Within AM05, InAl$_2$GaP$_3$As in Amm2, orthorhombic is found to have an energy of mixing from InGa3P3As and InAl3P3As in the Amm2 structure of -1.699 meV/atom.